Simulation summary

Calculations on Pt_{Cu} in Ca3 Cu2 (space group P4/mbm) (1/12 substitution) with r²SCAN-L yield a density of states within about 0.4 eV of the Fermi level of 0.661 states/eV per atom.
Calculations on Zr substituting for Ta (next to 3 Ge, 5 Si, 2 Ta and 2 Ti) in Ta2Ti6Si5Ge3 (space group Pm) (1 in 4) with HSE06 hybrid DFT yield a density of states within about 0.4 eV of the Fermi level of 0.384 states/eV per atom.
With r2SCAN meta-GGA, we obtain for TiRh4Al5 (space group P4/mmm) a density of states within about 0.4 eV of the Fermi level of 0.348 states/eV per atom.
Calculations on neutral Snᵢ in Au1 In1 Ni1 Sn1 (space group P3m1) (supercell of 36 atoms) with HISS yield a density of states within about 0.4 eV of the Fermi level of 0.328 states/eV per atom.
With HSE06 hybrid DFT, we obtain for Al_{Sn} (site 1 of 3) in Ag1 Ba2 Ir3 Sn4 (space group C222) (1/12 substitution) a density of states within about 0.4 eV of the Fermi level of 0.560 states/eV per atom.
With AM05, we obtain for neutral Scᵢ in Sc3 Si5 (space group P31m) (supercell of 24 atoms) (remark: doubtful: the average over energy may be far from the value at the Fermi level itself, and can even change the other way) a density of states within about 0.4 eV of the Fermi level of 0.438 states/eV per atom.
With r2SCAN meta-GGA, we obtain for Au2Al (space group I41/amd) a density of states within about 0.4 eV of the Fermi level of 0.287 states/eV per atom.
With HSEsol, we obtain for neutral Yᵢ in Cu1 In5 Y1 (space group P4/mmm) (supercell of 28 atoms) a density of states within about 0.4 eV of the Fermi level of 0.327 states/eV per atom.
Calculations on ZrFe6P4 (space group P-6m2) with r2SCAN meta-GGA yield a density of states within about 0.4 eV of the Fermi level of 0.570 states/eV per atom.
With HSE06 hybrid DFT, we obtain for neutral Seᵢ in Pd1 Se1 Te1 (space group P2₁/m) (supercell of 48 atoms) a density of states within about 0.4 eV of the Fermi level of 0.386 states/eV per atom.
With HSE06 hybrid DFT, we obtain for a neutral N-on-C antisite in Ti2VCN2 (space group I4/mmm) (30-atom cell) a density of states within about 0.4 eV of the Fermi level of 0.312 states/eV per atom.
With optB88-vdW, we obtain for Bi_{Ti} (site 3 of 3) in Hf2 N6 Ti3 Zr1 (space group Cm) (16.7% Bi doping) a density of states within about 0.4 eV of the Fermi level of 0.388 states/eV per atom.
Calculations on Cr_{Ti} (site 1 of 2) in Hf1 N4 Nb1 Ti2 (space group P4mm) (1/8 substitution) with DFT (PBEsol) yield a density of states within about 0.4 eV of the Fermi level of 0.442 states/eV per atom, a spin polarisation near the Fermi level of 3.94 % and a largest spin moment on one atom of 1.712 μB.
With DFT-LDA, we obtain for neutral V_{N} (site 3 of 3) in In4 N3 P1 (space group P3m1) (supercell of 32 atoms) a density of states within about 0.4 eV of the Fermi level of 0.148 states/eV per atom.
With r²SCAN+rVV10, we obtain for neutral V_{Cu} in FeB-type YCu (space group Pnma) (supercell of 32 atoms) a density of states within about 0.4 eV of the Fermi level of 0.722 states/eV per atom.
With SCAN, we obtain for Nb substituting for Pb in PbO2 (space group Pnma) (25% Nb) a density of states within about 0.4 eV of the Fermi level of 0.146 states/eV per atom.